[r2SCAN+rVV10] amorphous LaAlO3, reaction Al-O + CH3OH → Al-OCH3 + H-O of one molecule with one Al-O bond, at one 1.72 Å bond picked for a low transition state, with the attacked Al bonded to 4 O, and the leaving O to 1 Al and 2 La at angles of 103° and 143° to the bond (remark: this method missed its lab check on reaction energies; a learned potential made the glass; other bonds change too; the search is unsure in glasses with a metal; the attacked bond doesn't fully break): Gibbs free energy of reaction at 25 °C with each gas at 1 bar = 1.13 eV, Gibbs free energy of reaction at 400 °C with each gas at 1 bar = 1.88 eV, Gibbs free energy of reaction at 900 °C with each gas at 1 bar = 2.83 eV